First-principles data

1. SrPt₃Al₂ (P6/mmm): DFT-LDA heat of formation -1.05 eV/atom
2. LiHfPdIn (F-43m): SevenNet-l3i5 (machine-learned potential) heat of formation -0.49 eV/atom
3. Co₃IrSb₄TeSe₃ (R3): MS2 (remark: doubtful: it includes the strain energy of another functional's geometry) heat of formation -0.41 eV/atom
4. V₆N (P-31m): RPA@r2SCAN heat of formation -0.28 eV/atom
5. MgFe₂O₃ (Immm): r2SCAN meta-GGA (remark: doubtful: the run may have ended in a false, metastable or unconverged electronic or spin state) heat of formation -1.80 eV/atom
6. ScPdGa (Cmcm): HSE06 hybrid DFT (remark: doubtful: it includes the strain energy of another functional's geometry) heat of formation -0.94 eV/atom
7. TaNi₆Ga (P4/mmm): r2SCAN meta-GGA heat of formation -0.34 eV/atom
8. SnPt₂Se₆ (P-3m1): DFT-LDA (remark: doubtful: it includes the strain energy of another functional's geometry) heat of formation -0.37 eV/atom
9. ordered BaSrTiSe₃.₅S₀.₅ (P1): r2SCAN meta-GGA heat of formation -1.96 eV/atom
10. Ag₂InBiCl₆ (R3): r2SCAN meta-GGA heat of formation -0.91 eV/atom
11. BaNi₃ (R-3m): RPA@r2SCAN (remark: doubtful: it includes the strain energy of another functional's geometry) heat of formation 0.06 eV/atom
12. GaSbTe₃ (P2₁/m): DFT (PBEsol) heat of formation -0.12 eV/atom